formula	symmetry	system	method	remark	result
BiScNa₂S₄	P2/m, monoclinic	-	PBEsol	-	static relative permittivity 21
TiHf₂S₃Se₃	P3m1, trigonal	-	HSE06+D3(BJ)	doubtful: it includes the strain energy of another functional's geometry	ΔEf -1.6 eV per atom
AgLiB₂S₄	I4̄, tetragonal	-	HSE06	-	softest optical mode frequency at q = 0 (negative if unstable) 88.20 cm⁻¹
Ge₄Sn₂S₄TeSe	Cm, monoclinic	biaxial ε∥ = -0.5%, (001) plane	PBEsol	-	unit-cell edge length a 20.98 Å; lattice constant b 3.924 Å; length of lattice vector c 6.830 Å; density ρ 5.383 g cm⁻³; mean nearest-neighbour (NN) spacing 2.664 Å; d_min(Ge–first shell) 2.586 Å
AgSnSb2	Cmmm	-	mBEEF	-	ΔEf 0.1 eV per atom
SrBa₂O₃	Cmcm, orthorhombic	-	MACE-MPA-0 (machine-learned potential)	-	G_Hill 30.71 GPa; modulus of elasticity (Hill average) 79.99 GPa; highest Γ-point phonon frequency of the simulation cell 396.4 cm⁻¹; mixing enthalpy with respect to P63/mmc BaO and P63/mmc SrO 16.53 meV atom⁻¹; Hill-averaged Poisson ratio 0.302; longitudinal wave speed cL in a polycrystal 4.406 km/s
SnIn	P4/mmm, tetragonal	under uniaxial strain of +2% in the [100] direction, other dimensions fixed	r2SCAN+SOC	-	near-Fermi-level density of states (DOS, window half-width ≈ 0.2 eV) 0.501 states/eV per atom; avg. Fermi velocity vF 11.54 10⁵ m/s; uniaxial normal stress (compression negative) 1.609 GPa
Pb₂Sn₂S₂TeSe	Pm, monoclinic	under uniaxial strain of +1.2% in the [100] direction	rVV10	-	mean atomic volume 30 Å³/atom